* PtN2 (space group Pa-3), V substituting for Pt, 1 in 8: r2SCAN substitution energy -1.27 eV
* orthorhombic perovskite AlScO₃, La(Sc) defect, 1 out of 8: LDA (remark: doubtful: it includes the strain energy of another functional's geometry) substitution energy 1.26 eV
* thortveitite-type In₂Si₂O₇, Ge(In) defect, 1 out of 6: PBEsol substitution energy 2.00 eV
* trigonal ordered K1.5Na1.5Bi (space group P3m1), Rb dopant on a K site (next to 4 Bi, 1 K and 6 Na), substitution level 1/12: AM05 (remark: doubtful: it includes the strain energy of another functional's geometry) substitution energy 0.14 eV
* GaB₄P₅ (space group Imm2), Si(B) defect (site 1 of 2), 1 out of 12: PET-MAD-S 1.6 (machine-learned potential) substitution energy 0.59 eV
* Al₈CuPt₂Rh (space group P422), Ag(Pt) defect (next to 8 Al and 2 Cu), 1 out of 4: vdW-DF-cx (remark: doubtful: it includes the strain energy of another functional's geometry) substitution energy 2.31 eV
* VW2 (space group I4/mmm), Ti substituting for V, 1 in 9: LDA (remark: doubtful: it includes the strain energy of another functional's geometry) substitution energy 0.17 eV
* Ca2PtPd3Ga4 (space group C222), Cd substituting for Ga (site 2 of 3), 1 in 12: PBEsol substitution energy 0.59 eV
* Ga₃NAs₂ (space group C222₁), Ge(Ga) defect (next to 2 N), 1 out of 12: r2SCAN substitution energy 1.75 eV
* A15 Mo₃Ge, Sb(Ge) defect, 1 out of 8: HSE06 substitution energy 1.12 eV
* NbNa₂F₆ (space group P4₂/mnm), Sb(Nb) defect, 1 out of 4: HSE06 (remark: doubtful: it includes the strain energy of another functional's geometry) substitution energy 2.52 eV
* Zn₃Cd₃S₂Se₄ (space group Cm), Al(Zn) defect (site 2 of 3), 1 out of 9: r2SCAN+SOC (remark: doubtful: it includes the strain energy of another functional's geometry) substitution energy 0.84 eV
* ScYO₂ (space group R3̄m), Bi(Sc) defect, 1 out of 7: PBEsol (remark: doubtful) substitution energy 1.33 eV
* Rb2Cu2ZrS4 (space group P-1), Ra substituting for Rb, 1 in 6: r2SCAN+SOC substitution energy -0.76 eV
* Sn4Si4C3Ge5 (space group P1), Bi substituting for Ge (site 1 of 5), 1 in 10: HSE06 substitution energy 1.70 eV
* NiAs-type TiS, Ta(Ti) defect, 1 out of 18: PBEsol substitution energy 1.25 eV
* Ag₃Ba₅ (space group Fmmm), In(Ag) defect (10-fold site), 1 out of 12: r2SCAN substitution energy -0.97 eV
* Al₇Ti₃ (space group P1̄), Sn(Al) defect (site 3 of 4), 1 out of 21: PET-OMAD-S (machine-learned potential) substitution energy 0.54 eV
* ordered ZrS₁.₅Se₀.₅, P(S) defect (site 1 of 3) in a sheet, 1 out of 18: PET-OMAD-S (machine-learned potential) substitution energy 2.36 eV
* In₅Se₆ (space group C2/m), Cd(In) defect (site 2 of 3), 1 out of 15: r2SCAN substitution energy -0.16 eV
* Al₂Nb₅TiC₄ (space group P3m1), Zr(Nb) defect (site 2 of 5), 1 out of 20: vdW-DF-cx (remark: doubtful: it includes the strain energy of another functional's geometry) substitution energy -0.27 eV
* In2Al3As2Sb3 (space group Cm), Sn substituting for As (next to 1 Al and 3 In), 1 in 6: PET-OMat-S+D3(BJ) (machine-learned potential) substitution energy 1.27 eV
* CoYF₅ (space group C2/c), O(F) defect (2-fold site), 1 out of 20: PBEsol substitution energy 1.89 eV
* Ga₆InP₇ (space group P1), Ge(P) defect (site 4 of 4), 1 out of 21: SOGGA (remark: doubtful: it includes the strain energy of another functional's geometry) substitution energy 1.54 eV